Computed values

Hg2SeTe (R3m) / r2SCAN+SOC / average volume per atom: 32 Å3/atom